the study of doping limits (r2SCAN+rVV10, against HSE06's band edges) predicts that W3Te2Se4 [Cmcm] has an n-type doping limit below the conduction band minimum of -1.10 eV.

the study of doping limits (r2SCAN+rVV10, against HSE06's band edges) gives ZnHg4Te5 [R3m] an n-type doping limit below the conduction band minimum of -0.43 eV and a p-type pinning level E_pin − E_VBM of -0.53 eV.

the study of doping limits (r2SCAN+rVV10, against HSE06's band edges) gives GaIn3N4 [Pmn2_1] an n-type doping limit below the conduction band minimum of -2.40 eV and a p-type pinning level E_pin − E_VBM of 0.09 eV.

the study of doping limits (r2SCAN, against HSE06's band edges) gives Y7Li3Ge2S8 [P-1] an n-type doping limit below the conduction band minimum of -0.92 eV.

the study of doping limits (r2SCAN+rVV10, against HSE06's band edges) predicts that Pr2SeS2 [I-42d] has an n-type doping limit below the conduction band minimum of -0.24 eV and a p-type pinning level E_pin − E_VBM of 1.38 eV.

the study of doping limits (r2SCAN+rVV10, against HSE06's band edges) gives ZnMg2TeSe2 [Imm2] an n-type doping limit below the conduction band minimum of 0.17 eV.

the study of doping limits (r2SCAN+rVV10, against HSE06's band edges) predicts that SnGe2Si2 [I-4] has an n-type doping limit below the conduction band minimum of -0.41 eV and a p-type pinning level E_pin − E_VBM of -1.35 eV.

the study of doping limits (r2SCAN+rVV10, against HSE06's band edges) gives tritin tetraoxide [P4_2/mbc] an n-type doping limit below the conduction band minimum of 0.20 eV.

the study of doping limits (r2SCAN, against HSE06's band edges) gives NaAlTe2 [I4/mcm] an n-type doping limit below the conduction band minimum of 0.83 eV.

the study of doping limits (r2SCAN, against HSE06's band edges) gives ZnBiO3 [R3] an n-type doping limit below the conduction band minimum of 1.21 eV.

the study of doping limits (r2SCAN, against HSE06's band edges) gives Ga3Mg2Ag2NaS8 [P2] an n-type doping limit below the conduction band minimum of 0.88 eV, a p-type pinning level E_pin − E_VBM of 0.67 eV and a lesser of the p-type doping limit above EV and the n-type doping limit below EC of 0.67 eV.

the study of doping limits (r2SCAN+rVV10, against HSE06's band edges) gives PbBiO5N [C222_1] an n-type doping limit below the conduction band minimum of 1.60 eV.